HSE06 gives Sr_Hf-W_Hf in monoclinic HfO2 (charge -2, spin 1, about C1 symmetry, nucleus: Hf with 7 O at 1.95 to 2.35 Å, 3.43 Å from the atom with the most spin) (remark: hardly checked against measurements for such a metal; the isotropic part lacks core polarization) an A_iso(¹⁷⁷Hf) of 4.50 MHz and a dipolar ¹⁷⁷Hf hyperfine coupling constant T (A∥ = a_iso + 2T) of 0.47 MHz.